Q: What does the study of a defect (r²SCAN, against HSE06's band edges, with one trapped carrier's self-interaction removed) give for interstitial Ni in cubic strontium titanium oxide in #221?
A: The ΔH_f of the defect at E_F = E_VBM + E_g/2 in its most favorable growth limit is 1.38 eV and the interstitial E_f at E_F = E_g/2 (elemental chemical potential) is 1.38 eV.

Task: estimate the r²SCAN+rVV10 result for hexagonal AlTi2V2N3 in #194.
Answer: K_0 216 GPa

Q: What does DFT-r2SCAN give for orthorhombic Ca2MgPd2 in #71?
A: The modulus of rigidity (G) is 26 GPa and the E-modulus is 68 GPa.

Task: estimate the BEEF-vdW, on RPBE's structures result for the (111) face of tetragonal FeAl3 (iron trialuminide) in #136.
Answer: energy of adsorption E_ad of oxygen at the BEEF-vdW level -2.05 eV, energy of adsorption E_ad of nitrogen at the BEEF-vdW level -1.18 eV and BEEF-vdW adsorption energy of N relative to that of O 0.87 eV

Q: What does DFT-r2SCAN give for tetragonal ErCuAs2 in #129?
A: The K_0 is 100 GPa.

Task: estimate the DFT-r2SCAN result for tetragonal Ti7RuAl24 in #123.
Answer: magnetic moment 0.00 Bohr magnetons per atom

Task: estimate the DFT-r2SCAN result for monoclinic Er3Zn7Ga4 in #12.
Answer: modulus of rigidity (G) 57 GPa and E-modulus 142 GPa

Q: What does G₀W₀@r²SCAN (with r²SCAN's spin-orbit coupling added) give for tetragonal AgIn3P2Te2 in #115?
A: The calculated smallest direct gap from G0W0 with spin-orbit coupling is 0.60 eV and the calculated ΔE_g (direct minus fundamental, SOC-corrected G0W0) is 0.00 eV.

Q: What does r²SCAN+rVV10 give for the (20-1) surface of TiNb2Te6 in C2/m?
A: The specific surface energy is 0.21 J/m².

Q: What does HSEsol give for orthorhombic Tl23CuMg4Cl32 in #65?
A: The calculated band gap is 2.90 eV.

Task: estimate the DFT-r2SCAN result for monoclinic NaTa3O8 in #14.
Answer: formation energy of the most stable exchange antisite pair 2.38 eV

Q: What does DFT-r2SCAN give for Pd3Tl in Pm-3m?
A: The modulus of rigidity (G) is 23 GPa and the E-modulus is 65 GPa.